Relaxed structures from a DFT study of C on Al's site next to Zr on Al's site in Al2O3 (R-3c)

They can include metastable forms and reference structures, such as a clean host or a free molecule. Learned potentials proposed many of the starting structures, and made any amorphous part.

A periodic cell (Al74CO114Zr, charge +2), relaxed in HSE06:
190
Lattice="4.7529 10.9763 -4.3267 7.1293 -9.6043 -4.3267 -11.8822 -1.372 -4.3267" pbc="T T T"
O -0.725 -1.479 -11.926
O 1.654 0.11 -11.888
O -0.93 1.364 -11.889
Al -0.005 -0.008 -11.058
Al -0.011 -2.747 -10.583
Al -2.391 1.37 -10.565
Al 2.376 1.372 -10.543
O -3.819 -4.144 -9.76
O 0.712 -1.271 -9.761
O 5.498 1.253 -9.761
O 0.919 4.136 -9.761
O -1.625 -5.344 -9.72
O 0.919 -4.109 -9.736
O 3.103 -2.867 -9.742
O -1.662 -2.848 -9.743
O -4.056 -1.273 -9.735
O 5.497 -1.271 -9.743
O -1.474 -0.009 -9.743
O 3.302 -0.005 -9.729
O -4.046 1.253 -9.726
O 0.72 1.259 -9.729
O -1.659 2.862 -9.742
O 3.106 2.863 -9.729
O -3.826 4.122 -9.729
O -1.643 5.375 -9.736
Al -4.742 -5.506 -8.905
Al 0.015 -5.463 -8.867
Al -2.404 -1.372 -8.906
Al 2.364 -1.394 -8.917
Al 7.143 -1.395 -8.906
Al 4.778 2.745 -8.917
Al -4.746 2.756 -8.889
Al -0.014 2.766 -8.917
Al -2.363 6.835 -8.867
Al -4.762 -8.247 -8.374
Al -2.378 -4.105 -8.413
Al 2.381 -4.13 -8.413
Al -4.791 0.011 -8.418
Al -0.047 -0.008 -8.438
Al 4.783 -0.036 -8.438
Al 9.496 -0.006 -8.413
Al -2.392 4.119 -8.413
Al 2.392 4.161 -8.438
Al -4.736 8.232 -8.374
O -0.923 -9.598 -7.561
O -3.109 -8.348 -7.561
O -5.475 -6.749 -7.584
O -0.732 -6.737 -7.562
O -3.296 -5.492 -7.599
O 1.454 -5.488 -7.565
O -5.476 -4.228 -7.578
O -0.734 -4.217 -7.564
O 4.041 -4.249 -7.576
O 1.643 -2.677 -7.559
O 6.427 -2.663 -7.583
O -3.13 -2.631 -7.586
O -0.949 -1.37 -7.573
O 3.843 -1.419 -7.609
O 8.596 -1.395 -7.585
O -5.772 -1.332 -7.565
O 1.592 -0.227 -7.624
O -3.144 -0.118 -7.583
O 6.413 -0.136 -7.573
O -5.534 1.486 -7.573
O -0.775 1.497 -7.609
O 4.153 1.494 -7.624
O 8.772 1.474 -7.564
O -3.325 2.741 -7.576
O 6.249 2.762 -7.559
O 1.382 2.851 -7.624
O -5.483 4.013 -7.56
O -0.764 4.032 -7.559
O 4.06 4.039 -7.609
O 8.778 4.004 -7.565
O -7.86 5.605 -7.578
O -3.104 5.601 -7.565
O 1.664 5.623 -7.573
O -5.677 6.866 -7.584
O -0.91 6.861 -7.564
O -3.093 8.118 -7.562
Al 4.78 -2.771 -6.75
Al -2.415 1.362 -6.75
Al 4.762 5.526 -6.75
Al -7.121 -6.862 -6.725
Al -2.382 -6.851 -6.731
Al 2.369 -6.867 -6.725
Al -4.759 -2.75 -6.736
Al -0.02 -2.736 -6.735
Al 9.514 -2.746 -6.736
Al 7.132 1.351 -6.735
Al -7.127 1.458 -6.67
Al -4.756 5.498 -6.725
Al 0.016 5.502 -6.735
Al -2.367 9.605 -6.731
Zr 2.376 1.372 -6.585
Al 2.384 -9.612 -6.256
Al -4.751 -5.477 -6.256
Al 2.39 -1.491 -6.267
Al -2.407 -1.374 -6.268
Al 7.146 -1.396 -6.268
Al -0.111 2.792 -6.267
Al 4.849 2.816 -6.267
Al 2.389 6.887 -6.268
Al 0.004 -5.475 -6.238
Al 4.74 -5.498 -6.244
Al -7.092 -1.445 -6.17
Al -9.462 2.814 -6.17
Al -4.756 2.761 -6.244
Al -2.368 6.85 -6.238
Al 7.144 6.855 -6.244
O 3.099 -8.125 -5.409
O 0.931 -6.855 -5.415
O 5.665 -6.873 -5.391
O -1.649 -5.579 -5.417
O 3.105 -5.607 -5.402
O 7.878 -5.644 -5.447
O -8.764 -4.005 -5.391
O -4.013 -3.997 -5.417
O 0.731 -3.982 -5.399
O 5.5 -4.036 -5.415
O -6.193 -2.781 -5.393
O 3.327 -2.801 -5.409
O -1.452 -2.711 -5.408
O -8.747 -1.48 -5.379
O -4.057 -1.481 -5.433
O 5.512 -1.54 -5.418
O 0.743 -1.443 -5.38
O 3.18 -0.088 -5.448
O -6.452 0.116 -5.447
O -1.714 0.112 -5.418
O -8.604 1.398 -5.379
O -3.87 1.371 -5.415
O 0.709 1.406 -5.448
O 5.631 1.366 -5.38
O -6.409 2.646 -5.391
O -1.713 2.636 -5.409
O 3.238 2.799 -5.448
O -4.033 4.231 -5.402
O 0.755 4.194 -5.38
O 5.515 4.282 -5.41
O -1.439 5.474 -5.399
O 3.33 5.545 -5.418
O 0.754 6.73 -5.408
O 5.498 6.783 -5.415
O 3.121 8.37 -5.433
O 0.921 9.59 -5.416
Al -2.363 -4.092 -4.579
Al 2.382 -4.128 -4.562
Al 4.757 -0.096 -4.634
Al -4.775 -0.001 -4.579
Al -0.087 0.045 -4.634
Al -2.39 4.117 -4.562
Al 2.457 4.169 -4.634
Al 4.762 8.252 -4.579
Al 4.723 -8.231 -4.54
Al -9.506 0 -4.5
Al 2.386 -6.848 -4.086
Al 4.765 -2.781 -4.092
Al -4.743 -2.749 -4.087
Al 0.028 -2.716 -4.091
Al -2.416 1.38 -4.092
Al 0.009 5.45 -4.091
Al 4.778 5.518 -4.092
Al -7.138 1.387 -4.048
O -0.908 -4.078 -3.256
O -3.091 -2.834 -3.259
O -5.486 -1.26 -3.272
O -3.301 -0.004 -3.251
O -5.485 1.256 -3.257
O 1.659 -5.352 -3.25
O 3.84 -4.118 -3.233
O 1.677 -2.811 -3.246
O 4.048 -1.251 -3.222
O -0.645 -1.196 -3.238
O 1.725 0.26 -3.189
O -0.732 1.236 -3.222
C 2.376 1.372 -3.202
O 3.665 1.364 -3.189
O 1.739 2.493 -3.189
O -3.111 2.85 -3.233
O -0.897 4.069 -3.246
O 3.812 4.132 -3.222
O 1.663 5.273 -3.238
Al -2.38 -1.363 -2.41
Al 2.449 -1.417 -2.343
Al -0.076 2.703 -2.343
Al -0.083 0.004 -1.844
O 0.949 -1.331 -1.12
O -1.689 -0.107 -1.066
O 0.714 1.455 -1.052

A periodic cell (Al74CO114Zr, charge +2), relaxed in DD-r2SCAN (32.2% exact exchange):
190
Lattice="4.7188 10.8976 -4.2966 7.0782 -9.5354 -4.2966 -11.797 -1.3622 -4.2966" pbc="T T T"
O -0.721 -1.469 -11.84
O 1.642 0.108 -11.802
O -0.921 1.353 -11.804
Al -0.005 -0.009 -10.978
Al -0.011 -2.728 -10.508
Al -2.373 1.36 -10.49
Al 2.359 1.362 -10.468
O -3.792 -4.115 -9.689
O 0.911 -4.081 -9.666
O -1.649 -2.828 -9.673
O 3.081 -2.846 -9.671
O -4.026 -1.265 -9.663
O 0.707 -1.264 -9.691
O 5.458 -1.263 -9.673
O -1.464 -0.01 -9.673
O 3.277 -0.005 -9.657
O -4.016 1.244 -9.656
O 5.459 1.244 -9.691
O 0.716 1.251 -9.657
O -1.646 2.84 -9.671
O 3.084 2.84 -9.657
O -3.8 4.092 -9.658
O 0.911 4.106 -9.691
O -1.631 5.337 -9.666
O -1.613 -5.307 -9.649
Al 2.346 -1.386 -8.852
Al -0.014 2.747 -8.852
Al 4.745 2.725 -8.852
Al -4.708 -5.467 -8.84
Al 0.015 -5.425 -8.802
Al -2.387 -1.363 -8.84
Al 7.092 -1.386 -8.84
Al -4.711 2.735 -8.823
Al -2.346 6.786 -8.802
Al -2.361 -4.076 -8.353
Al 2.364 -4.102 -8.352
Al -4.756 0.01 -8.357
Al -0.048 -0.01 -8.379
Al 4.75 -0.037 -8.379
Al 9.428 -0.006 -8.353
Al -2.375 4.089 -8.352
Al 2.375 4.132 -8.379
Al -4.728 -8.187 -8.315
Al -4.703 8.172 -8.315
O 3.816 -1.408 -7.551
O 1.577 -0.231 -7.568
O -0.768 1.485 -7.551
O 4.129 1.481 -7.568
O 1.371 2.835 -7.568
O 4.029 4.009 -7.551
O -0.915 -9.53 -7.506
O -3.087 -8.287 -7.506
O -5.436 -6.702 -7.528
O -0.727 -6.69 -7.507
O -3.271 -5.453 -7.543
O 1.444 -5.45 -7.51
O -5.437 -4.197 -7.523
O -0.729 -4.188 -7.509
O 4.011 -4.218 -7.521
O 1.631 -2.66 -7.504
O -3.108 -2.613 -7.53
O 6.38 -2.645 -7.527
O -0.942 -1.361 -7.518
O 8.535 -1.385 -7.53
O -5.729 -1.323 -7.508
O -3.121 -0.117 -7.527
O 6.368 -0.135 -7.518
O -5.494 1.474 -7.518
O 8.709 1.462 -7.509
O -3.3 2.721 -7.521
O 6.207 2.742 -7.504
O -5.444 3.984 -7.505
O -0.76 4.004 -7.504
O 8.716 3.976 -7.51
O -7.804 5.563 -7.523
O -3.083 5.56 -7.51
O 1.651 5.582 -7.518
O -5.635 6.816 -7.528
O -0.903 6.811 -7.508
O -3.071 8.061 -7.507
Al -7.069 -6.813 -6.675
Al -2.365 -6.802 -6.681
Al 2.353 -6.818 -6.675
Al 4.746 -2.752 -6.699
Al -4.725 -2.73 -6.686
Al -0.02 -2.718 -6.685
Al 9.445 -2.727 -6.686
Al 7.082 1.341 -6.685
Al -2.397 1.352 -6.699
Al -4.722 5.457 -6.675
Al 0.016 5.462 -6.685
Al 4.728 5.486 -6.699
Al -2.349 9.535 -6.681
Al -7.075 1.445 -6.622
Zr 2.359 1.362 -6.542
Al 2.368 -9.543 -6.211
Al 4.706 -5.46 -6.198
Al -4.717 -5.438 -6.211
Al 0.005 -5.436 -6.193
Al 2.371 -1.484 -6.22
Al -2.389 -1.364 -6.222
Al 7.094 -1.387 -6.222
Al -4.722 2.74 -6.198
Al -0.111 2.774 -6.22
Al 4.817 2.795 -6.22
Al -2.351 6.8 -6.193
Al 2.372 6.836 -6.222
Al 7.093 6.805 -6.198
Al -7.042 -1.435 -6.126
Al -9.393 2.792 -6.126
O 3.078 -8.068 -5.369
O 0.923 -6.806 -5.375
O 5.625 -6.824 -5.352
O 3.084 -5.567 -5.361
O 7.822 -5.603 -5.406
O -1.636 -5.539 -5.376
O -8.701 -3.977 -5.352
O -3.984 -3.969 -5.376
O 0.726 -3.956 -5.359
O 5.461 -4.008 -5.375
O -6.149 -2.761 -5.353
O 3.302 -2.782 -5.369
O -1.443 -2.693 -5.367
O -4.027 -1.47 -5.392
O 5.472 -1.527 -5.376
O 3.155 -0.092 -5.402
O -6.405 0.113 -5.406
O -1.7 0.11 -5.376
O -3.843 1.36 -5.375
O 0.702 1.399 -5.402
O -6.363 2.626 -5.352
O -1.702 2.617 -5.369
O 3.22 2.778 -5.402
O -4.004 4.199 -5.361
O 5.477 4.251 -5.369
O -1.43 5.435 -5.359
O 3.304 5.503 -5.376
O 0.749 6.682 -5.367
O 5.459 6.734 -5.375
O 3.099 8.308 -5.392
O 0.914 9.521 -5.376
O -8.686 -1.468 -5.341
O 0.737 -1.434 -5.341
O -8.543 1.385 -5.341
O 5.591 1.355 -5.341
O 0.749 4.165 -5.341
Al 4.722 -0.093 -4.596
Al -0.083 0.043 -4.596
Al 2.438 4.136 -4.596
Al 4.69 -8.173 -4.506
Al -2.347 -4.063 -4.543
Al 2.365 -4.099 -4.527
Al -9.438 0 -4.465
Al -4.74 -0.001 -4.543
Al -2.373 4.088 -4.527
Al 4.728 8.191 -4.543
Al 2.369 -6.799 -4.056
Al 4.731 -2.76 -4.061
Al -4.709 -2.729 -4.056
Al 0.027 -2.698 -4.061
Al -2.397 1.369 -4.061
Al 0.009 5.412 -4.061
Al 4.743 5.477 -4.061
Al -7.086 1.376 -4.019
O 1.647 -5.315 -3.224
O -0.9 -4.051 -3.23
O 3.813 -4.089 -3.208
O -3.069 -2.814 -3.233
O 1.664 -2.791 -3.221
O -5.447 -1.252 -3.246
O -0.641 -1.189 -3.212
O 4.018 -1.243 -3.196
O -3.276 -0.005 -3.226
O 1.71 0.257 -3.168
O -5.446 1.247 -3.231
O -0.726 1.228 -3.196
C 2.359 1.362 -3.183
O 3.641 1.352 -3.168
O 1.727 2.477 -3.168
O -3.088 2.828 -3.208
O -0.89 4.04 -3.221
O 3.786 4.101 -3.196
O 1.65 5.235 -3.212
Al -2.362 -1.355 -2.389
Al 2.43 -1.407 -2.325
Al -0.074 2.685 -2.325
Al -0.082 0.004 -1.829
O 0.941 -1.322 -1.109
O -1.676 -0.106 -1.056
O 0.712 1.444 -1.044

A periodic cell (Al74CO114Zr, charge +2), relaxed in r2SCAN:
190
Lattice="4.7594 10.9914 -4.332 7.1392 -9.6175 -4.332 -11.8986 -1.3739 -4.332" pbc="T T T"
O -0.727 -1.481 -11.938
O 1.656 0.109 -11.9
O -0.93 1.365 -11.901
Al -0.005 -0.009 -11.07
Al -0.011 -2.751 -10.592
Al -2.394 1.371 -10.573
Al 2.379 1.374 -10.552
O -3.825 -4.15 -9.769
O -1.663 -2.852 -9.752
O 3.108 -2.871 -9.751
O 0.713 -1.274 -9.771
O 5.505 -1.273 -9.752
O -1.476 -0.01 -9.752
O 5.506 1.255 -9.771
O -1.66 2.865 -9.751
O 0.919 4.141 -9.771
O -1.627 -5.352 -9.728
O 0.919 -4.116 -9.745
O -4.061 -1.276 -9.743
O 3.306 -0.006 -9.738
O -4.051 1.255 -9.735
O 0.722 1.261 -9.738
O 3.111 2.865 -9.738
O -3.832 4.127 -9.737
O -1.644 5.383 -9.745
Al -4.748 -5.514 -8.915
Al 0.015 -5.471 -8.876
Al -2.407 -1.374 -8.915
Al 2.367 -1.396 -8.927
Al 7.152 -1.398 -8.915
Al 4.785 2.748 -8.927
Al -4.752 2.759 -8.898
Al -0.013 2.77 -8.927
Al -2.366 6.843 -8.876
Al -4.768 -8.259 -8.381
Al -2.381 -4.111 -8.419
Al 2.385 -4.136 -8.419
Al -4.797 0.01 -8.424
Al -0.047 -0.008 -8.445
Al 4.789 -0.037 -8.445
Al 9.509 -0.006 -8.42
Al -2.395 4.124 -8.419
Al 2.396 4.166 -8.445
Al -4.743 8.243 -8.381
O -0.923 -9.612 -7.568
O -3.113 -8.359 -7.568
O -5.483 -6.76 -7.59
O -0.733 -6.747 -7.569
O -3.299 -5.501 -7.606
O 1.456 -5.497 -7.572
O 4.046 -4.255 -7.582
O -5.483 -4.234 -7.584
O -0.735 -4.224 -7.57
O 1.645 -2.682 -7.565
O 6.435 -2.667 -7.589
O -3.134 -2.635 -7.592
O -0.949 -1.372 -7.579
O 3.849 -1.421 -7.614
O 8.608 -1.397 -7.592
O -5.777 -1.335 -7.57
O 1.594 -0.23 -7.632
O -3.148 -0.118 -7.589
O 6.422 -0.136 -7.579
O -5.541 1.487 -7.58
O -0.776 1.498 -7.614
O 4.161 1.495 -7.632
O 8.784 1.475 -7.57
O -3.329 2.745 -7.582
O 6.259 2.765 -7.565
O 1.383 2.856 -7.632
O -5.491 4.019 -7.566
O -0.766 4.038 -7.565
O 4.065 4.044 -7.614
O 8.791 4.009 -7.572
O -7.871 5.612 -7.584
O -3.109 5.608 -7.572
O 1.666 5.629 -7.579
O -5.684 6.875 -7.59
O -0.911 6.87 -7.57
O -3.097 8.129 -7.569
Al 4.786 -2.776 -6.756
Al -2.418 1.364 -6.756
Al 4.769 5.533 -6.756
Al -7.13 -6.872 -6.732
Al -2.385 -6.861 -6.738
Al 2.373 -6.877 -6.732
Al -4.765 -2.755 -6.743
Al -0.021 -2.741 -6.742
Al 9.527 -2.749 -6.743
Al 7.143 1.353 -6.742
Al -7.137 1.46 -6.677
Al -4.762 5.505 -6.732
Al 0.016 5.509 -6.742
Al -2.37 9.618 -6.738
Zr 2.379 1.374 -6.588
Al 2.387 -9.625 -6.26
Al -4.757 -5.485 -6.26
Al 2.392 -1.494 -6.27
Al -2.409 -1.376 -6.271
Al 7.155 -1.398 -6.271
Al -0.11 2.796 -6.27
Al 4.856 2.819 -6.27
Al 2.392 6.895 -6.271
Al 0.004 -5.483 -6.241
Al 4.746 -5.507 -6.247
Al -7.1 -1.449 -6.173
Al -9.474 2.819 -6.173
Al -4.762 2.764 -6.247
Al -2.371 6.859 -6.241
Al 7.154 6.863 -6.247
O 7.89 -5.652 -5.451
O -6.46 0.114 -5.451
O 3.104 -8.138 -5.413
O 0.931 -6.865 -5.419
O 5.673 -6.883 -5.396
O -1.651 -5.587 -5.42
O 3.11 -5.615 -5.405
O -8.775 -4.011 -5.396
O -4.018 -4.004 -5.42
O 0.732 -3.99 -5.403
O 5.508 -4.043 -5.419
O -6.201 -2.786 -5.396
O 3.33 -2.806 -5.413
O -1.455 -2.716 -5.411
O -8.759 -1.481 -5.385
O -4.061 -1.483 -5.437
O 5.52 -1.541 -5.421
O 0.745 -1.445 -5.383
O 3.185 -0.092 -5.447
O -1.715 0.111 -5.421
O -8.616 1.398 -5.385
O -3.876 1.372 -5.419
O 0.707 1.409 -5.447
O 5.638 1.367 -5.383
O -6.418 2.649 -5.396
O -1.715 2.64 -5.413
O 3.246 2.804 -5.447
O -4.038 4.235 -5.405
O 0.756 4.199 -5.383
O 5.523 4.287 -5.413
O -1.442 5.482 -5.403
O 3.333 5.55 -5.421
O 0.755 6.739 -5.411
O 5.506 6.791 -5.419
O 3.126 8.38 -5.437
O 0.921 9.603 -5.42
Al -2.367 -4.099 -4.583
Al 2.385 -4.134 -4.566
Al 4.764 -0.096 -4.635
Al -4.781 -0.001 -4.583
Al -0.086 0.043 -4.635
Al -2.394 4.122 -4.566
Al 2.46 4.174 -4.635
Al 4.769 8.262 -4.583
Al 4.73 -8.243 -4.544
Al -9.519 0 -4.506
Al 2.389 -6.858 -4.087
Al -4.75 -2.753 -4.088
Al 4.772 -2.785 -4.093
Al 0.028 -2.721 -4.092
Al -2.418 1.381 -4.093
Al 0.009 5.458 -4.092
Al 4.784 5.525 -4.093
Al -7.148 1.388 -4.049
O 1.661 -5.36 -3.251
O -0.908 -4.085 -3.257
O -3.095 -2.839 -3.26
O -5.494 -1.263 -3.274
O -3.305 -0.005 -3.252
O -5.493 1.257 -3.258
O 3.846 -4.124 -3.234
O 1.679 -2.815 -3.248
O 4.054 -1.254 -3.222
O -0.648 -1.2 -3.238
O 1.725 0.256 -3.197
O -0.734 1.237 -3.222
C 2.379 1.374 -3.211
O 3.675 1.366 -3.197
O 1.738 2.499 -3.197
O -3.115 2.853 -3.235
O -0.898 4.075 -3.248
O 3.818 4.138 -3.222
O 1.664 5.282 -3.238
Al -2.384 -1.367 -2.411
Al 2.452 -1.42 -2.345
Al -0.076 2.707 -2.345
Al -0.085 0.003 -1.841
O 0.949 -1.333 -1.119
O -1.692 -0.107 -1.064
O 0.717 1.456 -1.053
